Simulation summary

Q: What does r2SCAN+rVV10 give for an isolated slab with 6 metal-atom layers built from bulk P21/c HfO₂ in the (001) orientation (2×1 cell, bare, doped with 2 La for Hf and 1 O vacancy per 53 Å² cell, dopants in the second cation layer) (remark: not checked against measurements)?
A: The E_sol (from h-La₂O₃, releasing m-HfO₂) is 0.575 eV per La and the ΔE_vac(doped) − ΔE_vac(undoped) with ΔE_vac taken as dopant-side face minus far face is -1.09 eV.

Q: What does r2SCAN on r2SCAN+rVV10 geometries give for an isolated slab with 6 metal-atom layers built from bulk P21/c ZrO₂ in the (1̄11) orientation (no surface passivation, La incorporated mid-film on Zr sites, 2 per 44 Å² cell along with 1 oxygen vacancy) (remark: not checked against measurements)?
A: The E_sol (from h-La₂O₃, releasing m-ZrO₂) is 0.933 eV per La and the absolute value of the change in the vacuum potential jump on dopant incorporation is 0.34 eV.

Task: estimate the r2SCAN+rVV10 result for a free-standing (001) film of 6 cation layers cut from polar orthorhombic (Pca21) Hf0.5Zr0.5O2 (polar axis c, Hf and Zr in alternate planes, 1×2 cell, with 2 × (OH⁻ added on the positive face and H⁺ added on the negative face), doped with 2 La for Hf and 1 O vacancy per 53 Å² cell, dopants in the outermost cation layer at the polarization's negative face) (remark: not checked against measurements).
Answer: E_sol (from h-La₂O₃, releasing m-HfO₂) -0.751 eV per La